DFT results

We ran r2SCAN+D3(BJ) on an atomically thin sheet of ordered Ga2S1.5Te1.5 (space group Cm, #8) (2 layers thick) and found that its mean distance to the nearest neighbour is 2.434 Å, its height between the outermost atoms is 16.63 Å and its mean spacing of the layers is 9.818 Å. We ran DFT-r2SCAN on the (010) surface of SiGe2N4 (space group P21/m) (4.5 Å film) and found that its mean distance to the nearest neighbour is 1.726 Å, its distance between the film's outermost nuclei is 3.713 Å and its shortest distance between two atoms is 1.613 Å. We ran DFT-r2SCAN on TiAl8(100) (space group I4/mmm, #139) (8.6 Å thick layer) and found that its mean distance to the nearest neighbour is 2.737 Å, its distance between the film's outermost nuclei is 7.047 Å and its shortest distance between two atoms is 2.722 Å. We ran DFT-PBEsol on TiTaMnIr(110) (space group F-43m, #216) (4.3 Å thick layer) and found that its mean distance to the nearest neighbour is 2.458 Å, its distance between the film's outermost nuclei is 2.153 Å and its shortest distance between two atoms is 2.419 Å.